First-principles data

| formula | symmetry | system | functional | remark | result |
|---|---|---|---|---|---|
| CdSTe3Zn3 | Cm, monoclinic | - | hybrid DFT (HSE06) | - | incompressibility 50 GPa |
| I4PbTl2 | C2/m, monoclinic | - | PET-OMat-S (machine-learned potential) | - | average volume per atom 46 Å3/atom |
| SSeSi | Ima2, orthorhombic | at 6 GPa | G0W0+BSE | - | binding energy E_b of the lowest-energy direct exciton 0.313 eV; index of refraction n at a wavelength of 589 nm accounting for electron-hole attraction 2.486 |
| AlAu2GaO4 | P-6m2, hexagonal | - | DFT (PBEsol) | doubtful: the gap is so narrow that the bands may be crossed or inverted | computed minimum direct band gap 1.699 eV |
| AlK3P2 | Ibam, orthorhombic | - | PET-OMAD-S (machine-learned potential) | - | formation energy from the elements -0.5 eV atom⁻¹ |
| Ge12Si3Sn | P3m1, trigonal | -1.5% biaxial strain in the (0001) plane | DFT (r2SCAN) | - | unit-cell parameter a 3.949 Å; lattice constant c 26.53 Å; crystal density 4.980 g/cc; mean distance to the closest neighbouring atom 2.426 Å; shortest Si–neighbor distance in the first coordination shell 2.393 Å; maximum first-shell bond length around silicon 2.418 Å |
| Au2Cr | P63/mmc, hexagonal | - | DFT (r2SCAN) | not the ground state | computed band gap 0.0 eV |
| BaK2S2 | I4/mmm, tetragonal | - | PBEsol+D3(BJ) | - | electron band mass 0.53 m_0 |
| SmIr2Sn2 | I4/mmm | - | LDA (VWN) | - | density of states N(E) averaged over approximately E_F ± 0.2 eV 3.138 states/eV per atom; spin polarization near the Fermi level 88.26 %; largest on-site spin moment 5.634 μB |
| C2Ta2Ti | Immm, orthorhombic | - | hybrid DFT (HSE06) | without LO-TO splitting | maximum zone-center phonon frequency (no LO-TO splitting) 690 1/cm |
| NbMoSe3Te | P3m1 | - | DFT-LDA | - | density of states N(E) averaged over approximately E_F ± 0.2 eV 0.626 states/eV per atom; largest on-site spin moment 0.000 μB |
| Sn5SiC6 | Cm | - | hybrid DFT (HSE06) | - | density of states N(E) averaged over approximately E_F ± 0.4 eV 0.051 states/eV per atom; mixing enthalpy with respect to Imm2 SiC and Imm2 SnC 61.56 meV/atom |